DFT results

* NiCrP$_{2}$O$_{8}$ [C2/m]: DFT (r2SCAN) largest atomic magnetic moment 2.03 μ_B, J$_{s}$ 0.00 T, abs((N_↑ − N_↓)/(N_↑ + N_↓)) at E$_{F}$ 100 %, energy of the lowest non-ferromagnetic order relative to the ferromagnetic state -9 meV per magnetic atom